{"compound": "La2Y2Ge2O", "space_group": "I4/mmm", "system": "(100) surface, 11.3 Å film", "method": "r²SCAN+D3(BJ)-ATM", "near-Fermi-level density of states (DOS, window half-width ≈ 0.2 eV) [states/eV per atom]": 0.876}
{"compound": "inverse Heusler Fe2CoSi", "space_group": "F-43m", "system": "(110) surface, 3.9 Å film", "method": "r²SCAN+rVV10", "surface energy γ [J/m^2]": 2.5}